DFT results

F-43m SiGe containing 3.7×10²⁰ cm⁻³ of Tl_Ge defects (1.56% of Ge sites), ordered alloy, periodic dopants in charge state q = 0, undoped lattice parameters from r2SCAN, w/o SOC
functional: r²SCAN
remark: the same calculation in HSE06 missed its lab check
calculated bandgap shift of the undoped host with the same number of holes and a uniform compensating background: 0.008 eV
optical effective mass for the same hole doping modelled by a uniform neutralising background instead of dopants: 0.299 m0
unscreened plasmon energy of the undoped host at matched hole density in a homogeneous neutralizing background: 1.30 eV